Calculated properties

According to r2SCAN+rVV10, the CrPSe3 bilayer (remark: this method failed a lab check: work of separation) has a work of separation of 0.308 J/m². At the r2SCAN with HSE06 band edges level, the interface between Yb and AlGaSb2 (001) (remark: this method failed a lab check: a barrier's change between two contacts on one III–V crystal; this method failed a lab check: a barrier's change between two nitrides or other such compounds on Si or Ge) shows an electron barrier of 0.18 eV and a hole barrier of 0.67 eV. According to DFT (r2SCAN), an amorphous Al0.6La0.4O1.5/GaN gate stack (remark: a learned potential made the glass) has an insulator density of 4.469 g/cm³ and an insulator's optical permittivity of 3.275. At the DFT (r2SCAN) level, P incorporated on Ge or Si sites at the SiO2/Si0.75Ge0.25(001) heterojunction interface (2D concentration of 1.66×10¹⁴ atoms per cm²) (remark: a nearly equal site gives another shift; an idealized interface; this method failed its lab check) shows a segregation energy (from the interior of Si0.75Ge0.25) of -0.06 eV.